Relaxed structures from a DFT study of a free-standing (0001) film of 3 cation layers cut from wurtzite (P63mc) ZnO; bare, faces named by its polarization as cut

They can include metastable forms, forms that only their symmetry keeps from distorting, and reference structures, such as a clean host or a free molecule. Many lattices were held, and may come from another functional. Learned potentials proposed many of the starting structures, and made any amorphous part.

A film (3 O and 3 Zn atoms), relaxed in r2SCAN+rVV10:
6
Lattice="3.2307 0 0 1.6153 2.7978 0 0 0 18.9" pbc="T T F"
O 3.223 1.861 7.021
Zn 1.608 0.929 7.07
O 1.605 0.923 9.45
Zn 3.221 1.855 9.45
Zn 1.597 0.911 11.829
O 3.213 1.843 11.879

A film (3 O and 3 Zn atoms), relaxed in r2SCAN+rVV10:
6
Lattice="3.2307 0 0 1.6153 2.7978 0 0 0 18.8" pbc="T T F"
Zn 1.606 0.929 7.028
O 3.221 1.861 6.979
O 1.599 0.918 9.399
Zn 3.215 1.851 9.398
Zn 1.593 0.904 11.771
O 3.209 1.837 11.821
